Simulation summary

Task: estimate the DFT (PBEsol) result for the (11-20) surface of TaRuGe (P-6m2) (10.6 Å film).
Answer: surface energy σ 2.57 J m⁻²

Task: estimate the DFT (PBEsol) result for La2PdSn4 (Pm).
Answer: unit-cell edge length a 4.531 angstrom, b-axis lattice constant 4.515 angstrom, calculated density 7.762 g cm⁻³, average nearest-neighbour interatomic distance 2.867 angstrom and average bond length from Pd to its 5 closest atoms 2.639 angstrom